First-principles data

crystal	space group	system	theory	result
Ba6Te2Se3S	C2/m	electrons	r²SCAN + SOC	Seebeck coefficient at 600 K (doping 1e+18 per cm³) -586 μV/K; Seebeck coefficient at 600 K (doping 1e+19 per cm³) -389 μV/K; Seebeck coefficient at 600 K (doping 1e+20 per cm³) -200 μV/K; Seebeck coefficient at 600 K (doping 1e+21 per cm³) -60 μV/K
RaF2	Fm-3m	electrons	HSE06 + SOC	Seebeck coefficient at 600 K (doping 1e+18 per cm³) -474 μV/K; Seebeck coefficient at 600 K (doping 1e+19 per cm³) -279 μV/K; Seebeck coefficient at 600 K (doping 1e+20 per cm³) -109 μV/K
AgBiIn4S8	R3m	electrons	HSE06 + SOC	Seebeck coefficient at 600 K (doping 1e+18 per cm³) -369 μV/K; Seebeck coefficient at 600 K (doping 1e+19 per cm³) -185 μV/K; Seebeck coefficient at 600 K (doping 1e+20 per cm³) -56 μV/K
In3AlO6	R-3	n-type carriers	HSE06 + SOC	Seebeck coefficient at 600 K (doping 1e+18 per cm³) -410 μV/K; Seebeck coefficient at 600 K (doping 1e+19 per cm³) -219 μV/K; Seebeck coefficient at 600 K (doping 1e+20 per cm³) -73 μV/K